When Al(CH3CH(CH2)CH3)2(acac) adsorbed on Al/Cu-terminated θ-CuAl2(101) (acac: acetylacetonate) is calculated with r²SCAN+rVV10//rev-vdW-DF2 (remark: the same calculation in rev-vdW-DF2 missed its lab check on binding energies), the adsorption free energy in the harmonic approximation at 200 °C and 10 Pa is 0.29 eV, the adsorption free energy in the harmonic approximation at 300 °C and 10 Pa is 0.63 eV and the adsorption free energy in the harmonic approximation at 400 °C and 10 Pa is 0.97 eV.
We ran optB88-vdW//rev-vdW-DF2 on NiCp(NO) adsorbed on Al-terminated NiAl(100) (remark: the same calculation in rev-vdW-DF2 missed its lab check on binding energies; an adsorbate's ring lies on the surface, and has nearly left its metal) and found that its adsorption free energy in the harmonic approximation at 200 °C and 10 Pa is -2.73 eV, its adsorption free energy in the harmonic approximation at 300 °C and 10 Pa is -2.44 eV and its adsorption free energy in the harmonic approximation at 400 °C and 10 Pa is -2.15 eV.
We ran RPBE//rev-vdW-DF2 on AlH2(Me-amd) adsorbed on Al/Ru-terminated RuAl(110) (Me-amd: N,N'-dimethylacetamidinate) (remark: the same calculation in rev-vdW-DF2 missed its lab check on binding energies) and found that its adsorption free energy in the harmonic approximation at 200 °C and 10 Pa is -1.75 eV, its adsorption free energy in the harmonic approximation at 300 °C and 10 Pa is -1.48 eV and its adsorption free energy in the harmonic approximation at 400 °C and 10 Pa is -1.22 eV.
When SiFI3 on Si-terminated HfSi(210) (b < c < a setting) is calculated with optB88-vdW//rev-vdW-DF2 (remark: the same calculation in rev-vdW-DF2 missed its lab check on binding energies; an adsorbate has partly split; some starts fell apart, so it may be short-lived), the adsorption free energy in the harmonic approximation at 200 °C and 10 Pa is -1.62 eV, the adsorption free energy in the harmonic approximation at 300 °C and 10 Pa is -1.36 eV and the adsorption free energy in the harmonic approximation at 400 °C and 10 Pa is -1.12 eV.
When MoOI3 on Si-terminated Mo5Si3(110) is calculated with optB88-vdW//rev-vdW-DF2 (remark: the same calculation in rev-vdW-DF2 missed its lab check on binding energies), the adsorption free energy in the harmonic approximation at 200 °C and 10 Pa is -2.34 eV, the adsorption free energy in the harmonic approximation at 300 °C and 10 Pa is -2.01 eV and the adsorption free energy in the harmonic approximation at 400 °C and 10 Pa is -1.69 eV.
When Ni(EtCp)2 adsorbed on Al-terminated Ni2Al3(10-11) is calculated with r²SCAN+rVV10//rev-vdW-DF2 (remark: the same calculation in rev-vdW-DF2 missed its lab check on binding energies), the adsorption free energy in the harmonic approximation at 200 °C and 10 Pa is -0.21 eV, the adsorption free energy in the harmonic approximation at 300 °C and 10 Pa is 0.12 eV and the adsorption free energy in the harmonic approximation at 400 °C and 10 Pa is 0.44 eV.
We ran rev-vdW-DF2 on AlHCl2 on Al-terminated ZrAl3(110) with the ZrAl₃-type (D0₂₃) structure (remark: this method missed its lab check on binding energies) and found that its adsorption free energy in the harmonic approximation at 200 °C and 10 Pa is -0.86 eV, its adsorption free energy in the harmonic approximation at 300 °C and 10 Pa is -0.60 eV and its adsorption free energy in the harmonic approximation at 400 °C and 10 Pa is -0.35 eV.
We ran rev-vdW-DF2 on EtCpH adsorbed on Rh(100) (EtCpH: 1-ethylcyclopentadiene) (remark: this method missed its lab check on binding energies) and found that its adsorption free energy in the harmonic approximation at 200 °C and 10 Pa is -1.29 eV, its adsorption free energy in the harmonic approximation at 300 °C and 10 Pa is -1.00 eV and its adsorption free energy in the harmonic approximation at 400 °C and 10 Pa is -0.71 eV.